[HISS] O interstitial in low-density amorphous InGaZnO4 (5.53 g/cm³), at a site where it rests at charge 0 as a peroxide ion, with O bonded to Zn at 1.98 Å, In at 2.17 Å, and O bonded to Ga at 1.99 Å, Zn at 2.05 Å, In at 2.57 Å (remark: a learned potential made the glass; not checked against measurements, and a related check on crystals missed; a single hole may be bound too weakly; one site in one model): effective correlation energy U_eff = -1.48 eV
[HSE] interstitial C near the interface of SiO2 on the polar faces of 4H-SiC, 6.1 Å into the 4H-SiC from interface 2, the C face, (000-1), of 4H-SiC against SiO2, bonded to 1 C + 2 Si at charge +2, bonded to 4 Si at charge -2 (remark: one site in one model; a lower state of another sort isn't counted; this method missed its lab check): U_eff = E(q+1) + E(q−1) − 2E(q) at q = +1 = 0.71 eV
[HSE] O_3≡Si• defect near the SiO2/Si(001) interface (model 4), depth in a-SiO2 = 3.3 Å, relative to interface 1 (remark: one site in one model; its depth differs with its charge; this method missed its lab check): U_eff = E(q+1) + E(q−1) − 2E(q) at q = 0 = 1.27 eV
[HSE06 (relaxed in HSE06)] interstitial O in amorphous In-Zn oxide (In:Zn = 1:3), at a site where it rests at charge 0 as a peroxide ion, with O bonded to Zn at 1.94 Å, Zn at 2.09 Å, In at 2.42 Å, and O bonded to Zn at 2.01 Å, In at 2.16 Å, Zn at 2.50 Å (remark: a learned potential made the glass; not checked against measurements, and a related check on crystals missed; one site in one model): effective correlation energy U_eff = -0.48 eV